Computed values

| crystal | symmetry | functional | remark | result | measured |
|---|---|---|---|---|---|
| SnO2 (110) on Ca2SnO4 (101) | - | r2SCAN+rVV10 | - | interface separation energy 1.30 J/m2; shortest distance across the interface 1.99 angstrom; interface dipole 1.23 eV | - |
| SnO (001) on Ca4Al6O13 (100) | - | r2SCAN+rVV10 | - | interface separation energy 0.392 J/m2; shortest distance across the interface 2.17 angstrom; interface dipole 0.934 eV | - |
| PtS2 on Mo0.5W0.5Se2 | - | HSE06 with r2SCAN's spin-orbit shift | - | calculated band gap Eg of Mo0.5W0.5Se2 1.76 eV; calculated band gap Eg of PtS2 2.62 eV | - |
| 2H-copper scandium oxide | P6_3/mmc, hexagonal | DFT-r2SCAN | - | calculated bandgap energy 2.57 eV | CuScO2 (phase not stated): band gap = 3.5 eV |
| ZnTi4N2 | R-3m, rhombohedral | DFT-r2SCAN | - | E_form -1.26 eV atom⁻¹ | - |
| Bi4Ge3O12 (bismuth germanate) | I-43d, cubic | DFT-r2SCAN | - | lattice mismatch strain on Ge(001) (best symmetry-preserving match) 23.9 %; misfit strain for the best simple symmetry-preserving match to Ge(001) 23.9 %; lattice mismatch strain with Ge(001) at the best simple match 17.3 % | - |
| AlIn2N3 | Cmc2_1, orthorhombic | r2SCAN+rVV10 | - | atomic volume 13.5 Å³/atom | - |
| Pm-3m Ca3BiN(100) on I4/mmm Sr4As2O(001) | - | r2SCAN+rVV10 with HSE06 band edges | - | VBO (Ca3BiN − Sr4As2O) 1.72 eV; CBO (Ca3BiN − Sr4As2O) 0.683 eV | - |
| Aea2 Si2CN4(100) on I4/mmm Sr4P2O(001) | - | r2SCAN+rVV10 | - | interface separation energy 1.02 J/m2; shortest distance across the interface 2.23 angstrom; interface dipole 0.885 eV | - |
| Th3Ge2 | P4/mbm, tetragonal | DFT-r2SCAN | - | density 10.50 g/cm³; ΔE vs. competing phases -4 meV/atom; cohesive energy 5.87 eV atom⁻¹; DOS at EF 0.83 per eV per atom | density = 10.48 g/cm³ (tetragonal) |
| P-3m1 SnSe2(0001) on Pnma TaVO5(100) | - | r2SCAN+rVV10 with HSE06 band edges | - | VBO (SnSe2 − TaVO5) 2.93 eV; CBO (SnSe2 − TaVO5) 0.703 eV | - |
| Au (100)/La2SiO5 (010), lattice match 4 | - | r2SCAN+rVV10 with HSE06 band edges | this method failed a lab check: a barrier's change between two metals on one substrate | barrier height ΦBn 3.65 eV; barrier height ΦBp 2.59 eV | - |
| Ni2Si (001) on MgWO4 (110) | - | r2SCAN+rVV10 | - | shortest distance across the interface 1.88 angstrom; interface dipole 0.169 eV | - |
| GdTaO4 (010) on NaErS2 (0001) | - | r2SCAN+rVV10 | - | interface separation energy 0.327 J/m2; shortest distance across the interface 2.30 angstrom; interface dipole 0.361 eV | - |
| Ga(010) on W2C(101) (ζ-Fe2N structure) | - | r2SCAN+rVV10 | - | work of interfacial separation per unit area 3.07 J/m2; interfacial distance 1.63 angstrom | - |
| TbMnSi2 | Cmcm | DFT-r2SCAN | 4f moments left out; the magnetic order is undecided | magnetization M 0.00 μB/atom | - |